1. TiTa2NbMo4 in R-3m, neutral Ti-on-Ta antisite, 32-atom cell: MS-PBEl density of states within about 0.4 eV of the Fermi level 1.038 states/eV per atom